Calculated properties

Pb4HgZnTe6 (space group No. 156) / HSE / calculated lowest direct bandgap: 1.213 eV
In2Se3 (space group Cm) / HSE06+D3(BJ) / calculated energy band gap: 1.04 eV [measured: In2Se3 (phase not stated): band gap 1.3 eV (indirect, bulk)]
KAuCl2 (space group No. 12) / HLE16 / orientationally averaged electronic relative permittivity ε_r,∞: 1.998 / zero-frequency electronic refractive index (directional average): 1.414
MgTiSiO5 (space group No. 9) / LDA / calculated lowest direct bandgap: 2.867 eV